Calculated properties

PBEsol on r2SCAN+rVV10 geometries run on a free-standing (110) film of 6 cation layers cut from tetragonal (P42/nmc) Hf0.5Zr0.5O2, indexed on a 3.6 × 3.6 × 5.2 Å cell, Hf and Zr in alternate planes, 2×1 cell, bare, held to its symmetry (remark: not checked against measurements) finished: bulk energy of the parent phase with respect to monoclinic P21/c bulk = 106.6 meV per cation